Calculations on a-Al-Mg-O (cation ratio Al:Mg = 64:36) with r2SCAN+rVV10 (remark: a learned potential made the glass) yield a density of 3.019 g/cm³, a Young's modulus of 132 GPa, a mean coordination of the cations of 4.57, a mean bond length of 1.886 Å and a formation energy of -3.13 eV/atom.

With r2SCAN+rVV10, we obtain for a-Si41.8O7.6N50.7 (remark: a learned potential made the glass) a density of 3.008 g/cm³, a Young's modulus of 239 GPa, a mean coordination of the cations of 4.03, a mean bond length of 1.731 Å and a formation energy of -1.26 eV/atom.

With r2SCAN with HSE06's shift, we obtain for amorphous Si36B35Al29 oxide (remark: a learned potential made the glass) a calculated Tauc gap of 7.01 eV and a refractive index at 633 nm of 1.517.

With r2SCAN+rVV10, we obtain for amorphous Ge46Te54 (remark: a learned potential made the glass) a density of 5.594 g/cm³, a Young's modulus of 28.9 GPa, a mean coordination of 2.96, a mean bond length of 2.740 Å and a formation energy of 0.0601 eV/atom.